First-principles data

| formula | space group | method | result | lab value |
|---|---|---|---|---|
| YHfTaO6 | P312, #149 | r2SCANh | clamped-ion dielectric permittivity ε(∞) 3.99; lowest optical phonon frequency at Γ 61 cm^-1; highest phonon frequency at Γ with the non-analytical term correction 758 cm^-1 | - |
| InTaO3 | R3m, #160 | r2SCANh | clamped-ion dielectric permittivity ε(∞) 6.65; lowest optical phonon frequency at Γ 84 cm^-1; highest phonon frequency at Γ with the non-analytical term correction 680 cm^-1 | - |
| AcAl2N3 | Cmc21, #36 | r2SCAN | clamped-ion dielectric permittivity ε(∞) 5.68; lowest optical phonon frequency at Γ 80 cm^-1; highest phonon frequency at Γ with the non-analytical term correction 823 cm^-1; mean wavenumber of the polar vibrational modes 141 cm^-1 | - |
| Ca2Hg2Ti3GeO12 | P21/c, #14 | r2SCANh | clamped-ion dielectric permittivity ε(∞) 5.59; lowest optical phonon frequency at Γ 32 cm^-1; highest phonon frequency at Γ with the non-analytical term correction 818 cm^-1 | - |
| hafnium(IV) oxide | C2/m, #12 | PBE0 | clamped-ion dielectric permittivity ε(∞) 3.56; lowest optical phonon frequency at Γ 78 cm^-1; highest phonon frequency at Γ with the non-analytical term correction 974 cm^-1 | HfO2 (phase not stated): electronic permittivity = 4 (refractive index squared) |
| Mg3Al3N5 | R3m, #160 | r2SCAN | clamped-ion dielectric permittivity ε(∞) 4.46; lowest optical phonon frequency at Γ 114 cm^-1; highest phonon frequency at Γ with the non-analytical term correction 882 cm^-1; mean wavenumber of the polar vibrational modes 347 cm^-1 | - |
| scandium orthotantalate | I41md, #109 | r2SCAN | clamped-ion dielectric permittivity ε(∞) 4.78; lowest optical phonon frequency at Γ 99 cm^-1; highest phonon frequency at Γ with the non-analytical term correction 846 cm^-1; mean wavenumber of the polar vibrational modes 195 cm^-1 | - |
| Ga2GeS | I-42d, #122 | r2SCANh | clamped-ion dielectric permittivity ε(∞) 10.25; lowest optical phonon frequency at Γ 80 cm^-1; highest phonon frequency at Γ with the non-analytical term correction 320 cm^-1 | - |
| LiCaBr3Cl2 | Ima2, #46 | HSEsol | clamped-ion dielectric permittivity ε(∞) 4.15; lowest optical phonon frequency at Γ 23 cm^-1; highest phonon frequency at Γ with the non-analytical term correction 406 cm^-1 | - |
| calcium metaborate | P6/mcc, #192 | r2SCAN | clamped-ion dielectric permittivity ε(∞) 1.65; lowest optical phonon frequency at Γ -56 cm^-1; highest phonon frequency at Γ with the non-analytical term correction 1523 cm^-1 | - |
| Zn3Te2S | Cmc21, #36 | r2SCANh | clamped-ion dielectric permittivity ε(∞) 6.67; lowest optical phonon frequency at Γ 50 cm^-1; highest phonon frequency at Γ with the non-analytical term correction 319 cm^-1 | - |
| Na3SrFe2(PO4)3 | C2/c, #15 | HSE06, on the structure from r2SCAN+U | clamped-ion dielectric permittivity ε(∞) 2.69 | - |